Calculated properties

When the neutral Al_i defect in Ga2Al5As7 (No. 44) (periodic cell with 28 atoms) is calculated with hybrid DFT (HSE06), the calculated energy gap between occupied and unoccupied states is 0.000 eV.